crystal & case & method & remark & O 1s binding energy shift without final-state effects, relative to the O average in the defect-free film [eV] & initial-state ΔBE(O 1s) vs. the same atom without the defect [eV] \\
\hline
amorphous In-Ga-Zn oxide (In:Ga:Zn = 3:1:1) & O atom (bonded to 3 In and 1 Ga; 3.93 Å from the defect) at an O vacancy with one H 4.0 Å away (charge -1; as H on metal; the missing O was bonded to 2 In and 2 Zn; the metals nearest to the vacant site are Ga at 1.6 Å, In at 1.6 Å, Zn at 2.1 Å, Ga at 3.2 Å and Zn at 3.4 Å) & r2SCAN & not checked against measurements; a learned potential made the glass; it may ionize in a larger cell; metals trap two of the electrons, and in HSE06 such forms are almost never as stable as charge +1; without the cell's charged background, about 0.2 eV higher per unit of positive charge; with the core hole its sign may differ & 0.23 & -0.01 \\
gallium zinc oxide (amorphous, 5 Ga per 1 Zn) & O atom (bonded to 3 Ga and 1 Zn; to 3 Ga without the defect; 2.77 Å from the defect) at an O vacancy with one H 2.9 Å away (charge -1; as H on metal; the missing O was bonded to 3 Ga; the metals nearest to the vacant site are Ga at 1.5 Å, Ga at 1.6 Å, Ga at 2.1 Å, Ga at 3.1 Å and Ga at 3.5 Å) & r2SCAN & not checked against measurements; a learned potential made the glass; metals trap two of the electrons; without the cell's charged background, about 0.2 eV higher per unit of positive charge; with the core hole its sign may differ & 0.39 & 0.11 \\
indium gallium oxide (amorphous, 1 In per 2 Ga) & O atom (bonded to 2 In and 1 Ga; to 2 In and 2 Ga without the defect; 2.88 Å from the defect) at an O vacancy (charge +2; the missing O was bonded to 3 In and 1 Ga; nearest metals Ga at 2.3 Å, In at 2.3 Å, In at 2.4 Å, In at 2.7 Å and Ga at 2.9 Å) & r2SCAN & not checked against measurements; a learned potential made the glass; without the cell's charged background, about 0.2 eV higher per unit of positive charge; with the core hole its sign may differ & -0.27 & 0.04 \\
amorphous In-Ga oxide (In:Ga = 2:1) & O atom (bonded to 2 In and 1 Ga; 3.17 Å from the defect) at an O vacancy holding one H (charge -1; as H on metal; the missing O was bonded to 1 In and 2 Ga; nearest metals Ga at 1.7 Å, Ga at 1.9 Å, In at 1.9 Å, In at 3.2 Å and In at 3.3 Å) & r2SCAN & not checked against measurements; a learned potential made the glass; it may ionize in a larger cell; metals trap two of the electrons, and in HSE06 such forms are almost never as stable as charge +1; without the cell's charged background, about 0.2 eV higher per unit of positive charge; with the core hole its sign may differ & -0.14 & -0.34 \\
gallium zinc oxide (amorphous, 1 Ga per 1 Zn) & O atom (bonded to 1 Ga and 2 Zn; 3.16 Å from the defect) at interstitial H (charge -1; as H on metal; nearest metals Zn at 1.6 Å, Zn at 1.8 Å, Ga at 2.9 Å, Zn at 3.2 Å and Zn at 3.3 Å) & r2SCAN & not checked against measurements; a learned potential made the glass; usually not the lowest form at this charge; without the cell's charged background, about 0.2 eV higher per unit of positive charge; with the core hole its sign may differ & -0.49 & -0.19 \\
gallium zinc oxide (amorphous, 2 Ga per 1 Zn) & O atom (bonded to 2 Ga and 2 Zn; 3.70 Å from the defect) at interstitial H (charge +1; as a hydroxyl; nearest metals Ga at 2.3 Å, Zn at 2.4 Å, Ga at 2.5 Å, Ga at 2.5 Å and Zn at 2.6 Å) & r2SCAN & not checked against measurements; a learned potential made the glass; without the cell's charged background, about 0.2 eV higher per unit of positive charge; with the core hole its sign may differ & 1.24 & 0.22 \\
indium gallium oxide (amorphous, 1 In per 5 Ga) & O atom (bonded to 4 Ga; 3.03 Å from the defect) at an O vacancy (charge 0; the missing O was bonded to 3 Ga; nearest metals Ga at 1.4 Å, Ga at 1.7 Å, Ga at 2.8 Å, Ga at 3.1 Å and Ga at 3.3 Å) & r2SCAN & not checked against measurements; a learned potential made the glass; includes a lasting rearrangement of the glass; with the core hole its sign may differ & 0.77 & -0.11 \\
gallium zinc oxide (amorphous, 1 Ga per 2 Zn) & O atom (bonded to 4 Zn; 3.18 Å from the defect) at interstitial H (charge -1; as H on metal; nearest metals Ga at 1.7 Å, Zn at 1.7 Å, Ga at 2.6 Å, Zn at 2.9 Å and Zn at 3.3 Å) & r2SCAN & not checked against measurements; a learned potential made the glass; usually not the lowest form at this charge; without the cell's charged background, about 0.2 eV higher per unit of positive charge; with the core hole its sign may differ & 0.01 & 0.18 \\
indium gallium oxide (amorphous, 1 In per 1 Ga) & O atom (bonded to 1 In and 2 Ga; 2.57 Å from the defect) at interstitial H (charge -1; as a hydroxyl; nearest metals Ga at 2.3 Å, Ga at 2.5 Å, In at 2.5 Å, In at 3.2 Å and In at 3.2 Å) & r2SCAN & not checked against measurements; a learned potential made the glass; metals trap two of the electrons, and in HSE06 such forms are almost never as stable as charge +1; includes a lasting rearrangement of the glass; without the cell's charged background, about 0.2 eV higher per unit of positive charge; with the core hole its sign may differ & -0.18 & 0.07 \\
amorphous In-Ga-Zn oxide (In:Ga:Zn = 1:3:6) & O atom (neighbours Zn at 1.93 Å (which has 4 O), Zn at 1.95 Å (4 O), Zn at 1.98 Å (3 O), Zn at 2.17 Å (5 O); 3.12 Å from the defect) at interstitial H (charge -1; as H on metal; nearest metals Zn at 1.6 Å, In at 2.2 Å, Zn at 2.6 Å, Ga at 2.7 Å and Ga at 3.1 Å) & r2SCAN & not checked against measurements; a learned potential made the glass; usually not the lowest form at this charge; includes a lasting rearrangement of the glass; without the cell's charged background, about 0.2 eV higher per unit of positive charge; with the core hole its sign may differ & -0.04 & -0.31 \\
amorphous multicomponent oxide with In, Ga and Zn cations in a mole ratio of 1:4:1 & O atom (bonded to 3 Ga; 2.83 Å from the defect) at an O vacancy holding one H (charge -1; as H on metal; the missing O was bonded to 1 In and 2 Ga; nearest metals Ga at 1.8 Å, Ga at 2.0 Å, In at 2.5 Å, Zn at 3.3 Å and Ga at 3.4 Å) & r2SCAN & not checked against measurements; a learned potential made the glass; it may ionize in a larger cell; metals trap two of the electrons, and in HSE06 such forms are almost never as stable as charge +1; without the cell's charged background, about 0.2 eV higher per unit of positive charge; with the core hole its sign may differ & 0.36 & -0.04 \\
amorphous In-Ga-Zn oxide (In:Ga:Zn = 5:1:3) & O atom (bonded to 4 In; 2.83 Å from the defect) at interstitial H (charge -1; as a hydroxyl; nearest metals In at 2.5 Å, In at 2.5 Å, Zn at 2.5 Å, In at 2.6 Å and In at 2.7 Å) & r2SCAN & not checked against measurements; a learned potential made the glass; it may ionize in a larger cell; metals trap two of the electrons, and in HSE06 such forms are almost never as stable as charge +1; includes a lasting rearrangement of the glass; without the cell's charged background, about 0.2 eV higher per unit of positive charge; with the core hole its sign may differ & 0.29 & 0.24 \\
amorphous In-Ga-Zn oxide (In:Ga:Zn = 1:2:1) & O atom (bonded to 2 Ga and 1 Zn; 3.43 Å from the defect) at an O vacancy (charge 0; the missing O was bonded to 1 In and 3 Ga; nearest metals Ga at 1.4 Å, In at 2.0 Å, Ga at 2.3 Å, Ga at 2.6 Å and Ga at 3.5 Å) & r2SCAN & not checked against measurements; a learned potential made the glass; with the core hole its sign may differ & 0.08 & -0.36 \\
amorphous multicomponent oxide with In, Ga and Zn cations in a mole ratio of 1:3:2 & O atom (of a hydroxyl; neighbours Ga at 1.91 Å (which has 5 O), Zn at 2.07 Å (5 O); H at 0.971 Å; 0.97 Å from the defect) at interstitial H (charge +1; as a hydroxyl; nearest metals Ga at 2.3 Å, Ga at 2.4 Å, Zn at 2.5 Å, Zn at 2.9 Å and Ga at 3.1 Å) & r2SCAN & not checked against measurements; a learned potential made the glass; includes a lasting rearrangement of the glass; without the cell's charged background, about 0.2 eV higher per unit of positive charge; with the core hole its sign may differ & -0.01 & 0.59 \\
indium zinc oxide (amorphous, 1 In per 2 Zn) & O atom (bonded to 2 In and 2 Zn; 2.61 Å from the defect) at interstitial H (charge -1; as H on metal; nearest metals Zn at 1.6 Å, Zn at 1.8 Å, Zn at 2.5 Å, In at 2.9 Å and Zn at 3.3 Å) & r2SCAN & not checked against measurements; a learned potential made the glass; usually not the lowest form at this charge; without the cell's charged background, about 0.2 eV higher per unit of positive charge; with the core hole its sign may differ & -0.27 & -0.07 \\
a-InGaZnO$_4$ (low density, 5.24 g/cc) & O atom (bonded to 2 In and 1 Zn; 3.13 Å from the defect) at an O vacancy with one H 4.2 Å away (charge -1; as H on metal; the missing O was bonded to 2 In and 1 Zn; the metals nearest to the vacant site are In at 1.6 Å, In at 1.8 Å, Zn at 2.2 Å, Zn at 2.6 Å and In at 3.4 Å) & r2SCAN & not checked against measurements; a learned potential made the glass; metals trap two of the electrons, and in HSE06 such forms are almost never as stable as charge +1; without the cell's charged background, about 0.2 eV higher per unit of positive charge; with the core hole its sign may differ & -0.30 & 0.20 \\